WMoCo3Ru3 in P-6m2, at 20 GPa by PBE → average volume per atom 12.3 Å^3/atom
Hf2Zr3N5 in No. 139, fixed Hf2Ti3N5 cell by PBEsol → DOS within ~0.2 eV of E_F 0.277 states/eV per atom
ZrSn3S8, nanosheet, ε_biax = +2.4% in plane by LDA → conduction band minimum below the vacuum level 6.25 eV
trigonal Te in P3121 by PET-OMAD-S (machine-learned potential) → lowest Γ-point phonon frequency excluding acoustic modes (imaginary reported as negative) 80.06 cm-1
La3NaAu2O6 in No. 12 by MACE-MPA-0 (machine-learned potential) → bulk modulus B_0 78 GPa
CdZnSn2O6 in No. 146, ε_biax = -2.4% in the (0001) plane, all other strains zero by LDA → electron effective mass m* 0.18 mₑ
Ga2AlAs3 in No. 44, -1% biaxial strain parallel to (001) by GFN1-xTB (tight binding) → lowest Γ-point phonon frequency excluding acoustic modes (imaginary reported as negative) 58.68 cm-1
CoNiAl2 in No. 123, pressure: 1.5 GPa by PBEsol (remark: without LO-TO splitting) → ω_max(Γ) 390 cm-1
antiperovskite Mn3AlN by PBEsol → theoretical density 6.556 g/cm^3, avg. NN distance r_NN 2.022 angstrom, length of lattice vector a 3.735 angstrom, mean bond length between the Mn site and its 2 nearest neighbours 1.868 angstrom [lab value: a = 3.854 Å (polycrystal, 298 K, XRD)]
Na2ClBr in No. 166, fixed Ag2ClBr cell by LDA → avg. NN distance r_NN 2.710 angstrom, mean bond length between the Na site and its 6 nearest neighbours 2.736 angstrom
Zr2GaBiTe2 in No. 115 by MS2 → calculated band gap 0.00 eV
Mn2Fe2Co in No. 8, +1.2% biaxial strain parallel to (001) by PBEsol (remark: doubtful) → total magnetic moment per atom 0.33 μB per atom
Na6GeTe in No. 47 by PET-OMAD-S (machine-learned potential) → lowest Γ-point phonon frequency excluding acoustic modes (imaginary reported as negative) -56.81 cm-1
HfGeSi2O8 in No. 156 by r2SCAN → average volume per atom 20.5 Å^3/atom
Pt4S5Se3 in No. 8 by revPBE (remark: doubtful) → electron effective mass m* 0.34 mₑ
SnGe2Si2 in No. 160, pressure: 1 GPa by HSE03 → calculated band gap 0.30 eV
K2LiLuCl6 in No. 166 by r2SCAN → electron effective mass m* 0.71 mₑ
HfTiGe2 in Pmma, +1.2% biaxial strain in the (001) plane by MACE-MPA-0 (machine-learned potential) (remark: doubtful) → average volume per atom 17.7 Å^3/atom
CuPt-ordered GaAlAs2 in R3m by r2SCAN → calculated band gap 1.15 eV
Mo2S3Se, nanosheet, ε_biax = +2% in plane by PET-OMat-S (machine-learned potential) → strain energy E_s 10.81 meV atom⁻¹, average in-plane stress (tensile positive) 2.807 N/m
CSi3 in No. 6 by PET-OMAD-S (machine-learned potential) → average volume per atom 14.8 Å^3/atom
In4Ga2Sb3As3 in No. 115, uniaxially strained by +2% along [110] by PBE → ⟨ε_⊥⟩ -0.663 %
Pb4Nb2O9 in No. 164 by SCAN → calculated direct gap E_g,dir 2.872 eV
Ge3ZrTi2O9 in No. 123 by SevenNet-0 (machine-learned potential) → lowest Γ-point phonon frequency excluding acoustic modes (imaginary reported as negative) -298.5 cm-1